amorphous indium gallium zinc oxide with an atomic ratio of In:Ga:Zn = 3:1:2, In atom (bonded to 5 O and 1 H; to 6 O without the defect; 2.18 Å from the defect) at interstitial H (charge -1; as H on metal; nearest metals Zn at 1.7 Å, In at 1.9 Å, In at 2.2 Å, In at 2.8 Å and In at 3.2 Å)
functional: r²SCAN
remark: not checked against measurements; a learned potential made the glass; usually not the lowest form at this charge; without the cell's charged background, about 0.2 eV higher per unit of positive charge; with the core hole its sign may differ
initial-state In 1s core-level shift (CLS) from the mean In binding energy in the defect-free film: -0.07 eV
initial-state In 1s core-level binding energy shift relative to the same atom in the defect-free structure: 0.22 eV

amorphous indium gallium oxide with an atomic In:Ga ratio of 2:1, In atom (bonded to 5 O; 3.47 Å from the defect) at interstitial H (charge -1; as H on metal; nearest metals Ga at 1.6 Å, In at 2.3 Å, In at 2.9 Å, In at 3.5 Å and In at 3.6 Å)
functional: r²SCAN
remark: not checked against measurements; a learned potential made the glass; usually not the lowest form at this charge; includes a lasting rearrangement of the glass; without the cell's charged background, about 0.2 eV higher per unit of positive charge; with the core hole its sign may differ
initial-state In 1s core-level shift (CLS) from the mean In binding energy in the defect-free film: 0.25 eV
initial-state In 1s core-level binding energy shift relative to the same atom in the defect-free structure: 0.09 eV

amorphous indium gallium oxide with an atomic In:Ga ratio of 1:1, In atom (neighbours O at 2.06, 2.10 and 2.10 Å; H at 1.68 Å; nearest metal Ga at 3.39 Å; 1.68 Å from the defect) at interstitial H (charge -1; as H on metal; nearest metals In at 1.7 Å, Ga at 2.7 Å, In at 2.8 Å, Ga at 2.8 Å and Ga at 3.4 Å)
functional: r²SCAN
remark: not checked against measurements; a learned potential made the glass; usually not the lowest form at this charge; without the cell's charged background, about 0.2 eV higher per unit of positive charge; with the core hole its sign may differ
initial-state In 1s core-level shift (CLS) from the mean In binding energy in the defect-free film: 0.46 eV
initial-state In 1s core-level binding energy shift relative to the same atom in the defect-free structure: -0.28 eV

amorphous indium zinc oxide with an atomic In:Zn ratio of 2:1, In atom (bonded to 4 O and 1 H; to 5 O without the defect; 2.21 Å from the defect) at an O vacancy holding one H (charge +1; as H on metal; the missing O was bonded to 4 In and 1 Zn; nearest metals Zn at 2.1 Å, In at 2.3 Å, In at 2.3 Å, In at 2.5 Å and In at 2.7 Å)
functional: r²SCAN
remark: not checked against measurements; a learned potential made the glass; without the cell's charged background, about 0.2 eV higher per unit of positive charge; with the core hole its sign may differ
initial-state In 1s core-level shift (CLS) from the mean In binding energy in the defect-free film: 0.38 eV
initial-state In 1s core-level binding energy shift relative to the same atom in the defect-free structure: 0.28 eV